HgMg₃Na₃Pb₂ [P6̄2m] by DFT (r2SCAN) => mass density 5.56 g/cm^3, cohesive energy 1.79 eV per atom, DOS at the Fermi level 0.485 per eV per atom